Calculated properties

According to HSE, CaPb2Br6 (calcium lead bromide) (space group C2/m) has a computed band gap of 4.15 eV.

According to evGW@r2SCAN, SnMg2GeS6 (space group R3) has a computed band gap of 2.57 eV.

According to HSE, TiPdCu2 (space group Pmmn) has a computed band gap of 0.00 eV.

According to HSE06+D3(BJ), SbAs3O2S4 (space group Cm) has a computed band gap of 1.86 eV.